- In4Se3 (space group Pnnm), (010) surface: RPBE (remark: relaxed again to a b axis 10% longer than its try's) RPBE adsorption energy of H 1.04 eV
- (20-21)-oriented Li₃Na₃Sb₂ surface (space group P3m1): r²SCAN+rVV10 E_surf 0.51 J/m2
- TaNbC2 (space group Fd-3m), (100) surface: DFT-r2SCAN vacuum work function 3.61 eV
- AlZn₂Cu₃ (space group P-3m1): DFT-r2SCAN net magnetic moment μ 0.00 Bohr magnetons per atom
- Al₂Pd₄BaSi₂ (space group P4/mmm): DFT-r2SCAN net magnetic moment μ 0.00 Bohr magnetons per atom
- BaCu2Se2 (space group Pnma), (201) surface: DFT-r2SCAN E_surf 0.54 J/m2
- TaSi₂AsP₃ (space group Pnma): DFT-r2SCAN elastic shear modulus 26 GPa, modulus of elasticity in tension 65 GPa
- ZnTeO₄ (space group I4₁md): r²SCAN+rVV10 cell volume per atom 11.1 Å³/atom